Computed values

Task: estimate the PBEsol ΔSCF on r2SCAN+rVV10 geometries result for a surface Cu atom (bonded to H and 9 Cu; level with the adsorbate-free surface's top heavy atom; one of 2 alike) beside the adsorbed product of the step NH2* → NH* + H* (earlier: NH2 is adsorbed alone) on bare Cu(111) surface (coverage 1.14 per nm²) (remark: the product may have lower forms).
Answer: Cu 2p3/2 binding energy (referenced to the Fermi level, calibrated to one measured line) 932.73 eV and Cu 2p3/2 chemical shift referenced to the substrate's own Cu 2p3/2 line -0.08 eV

Task: estimate the r2SCAN+rVV10 result for a gain peak (mostly the As-H stretch of AsH2 bonded to Si) in the infrared difference spectrum (after less before, reacting groups only, field normal to the surface, 20 cm-1 line width) of the step AsH3(g) → AsH2* + H* (at the two atoms of one dimer (bare Si and bare Sn)) on pristine Si(001)(2×1) (2.4 nm² cell) (remark: the product may have lower forms).
Answer: harmonic frequency 2148 cm-1